r2SCAN+DMFT at 600 K gives the strontium lanthanum nickel oxide SrLaNiO4 [I4mm, tetragonal] (double counting: following, bands: r2scan, kelvin: 600) a change in resistivity ρ on lowering the assumed scattering rate from Γ to Γ/10 of 32 % and a paramagnetic DMFT electronic thermal conductivity at 600 K of 5.3 W m-1 K-1.